{"compound": "W(110) (clean surface)", "system": "reaction Hf(NMe2)4 → Hf(NMe2)3* + NMe2* (Hf(NMe2)4 = tetrakis(dimethylamido)hafnium) at a full inhibitor layer of butanal (bound by butanal → C4H7O* + ½ H2; 4.0 per nm²), less one molecule per cell,, at a gas pressure of 10 Pa, in a 1.48 nm² simulation cell", "method": "transition-state theory on r²SCAN+rVV10", "remark": "not checked against measurements; with estimated vibrations", "log10 of the prefactor of the reaction from the adsorbed state in s⁻¹ (250 °C)": 8.2, "log10 of the rate constant of the reaction from the adsorbed state in s⁻¹ (250 °C)": 5.8}
{"compound": "Ru(0001) (clean surface)", "system": "reaction HfCp(NMe2)3 → Hf(C5H5)(NMe2)2* + NMe2* (HfCp(NMe2)3 = (cyclopentadienyl)tris(dimethylamido)hafnium) at a full inhibitor layer of butylphosphonic acid (bound by BuPO3H2 → PC4H10O3* + ½ H2; 5.7 per nm²), less one molecule per cell,, at a gas pressure of 10 Pa, in a 1.57 nm² simulation cell", "method": "transition-state theory on r²SCAN+rVV10", "remark": "not checked against measurements; a surface atom is drawn up, over an unknown barrier; from a constrained structure, not a true saddle; its electronic state is in doubt; the reference layer relaxed to a lower form; with estimated vibrations", "log10 of the prefactor of the reaction from the adsorbed state in s⁻¹ (250 °C)": 8.4, "log10 of the rate constant of the reaction from the adsorbed state in s⁻¹ (250 °C)": -63.5}
{"compound": "amorphous SiO2 with 4.1 OH per 100 Å² of surface", "system": "reaction O-[C4H12NSi]* + HfCp2Me2 → O-Hf(C5H5)2Me* + [C4H12NSi]Me (HfCp2Me2 = bis(cyclopentadienyl)dimethylhafnium) at a full inhibitor layer of bis(dimethylamino)dimethylsilane (bound by SiMe2(NMe2)2 + H* → SiC4H12N* + C2H7N; 2.1 per nm²), less one molecule per cell,, at a gas pressure of 10 Pa, in a 1.45 nm² simulation cell", "method": "transition-state theory on r²SCAN+rVV10", "remark": "not checked against measurements; a higher saddle may lie on the way; from a constrained structure, not a true saddle; one patch of a glass that a learned potential made; the reference layer relaxed to a lower form; the slab has a lower form; with estimated vibrations", "log10 of the prefactor of the reaction from the adsorbed state in s⁻¹ (250 °C)": 12.3, "log10 of the rate constant of the reaction from the adsorbed state in s⁻¹ (250 °C)": -16.4}
{"compound": "bare TiN(100)", "system": "reaction [C5H7O2]* + MoCp2H2 → H* + [C5H7O2]MoH(C5H5)2* (MoCp2H2 = bis(cyclopentadienyl)dihydridomolybdenum) at a full inhibitor layer of acetylacetone (enol) (bound by Hacac → C5H7O2* + ½ H2; 3.4 per nm²), 1.78 nm² cell, gas at 10 Pa", "method": "transition-state theory on r²SCAN+rVV10", "remark": "not checked against measurements; a structure isn't fully relaxed; from a constrained structure, not a true saddle; with estimated vibrations", "log10 of the prefactor of the reaction from the adsorbed state in s⁻¹ (250 °C)": 12.3, "log10 of the rate constant of the reaction from the adsorbed state in s⁻¹ (250 °C)": -45.7}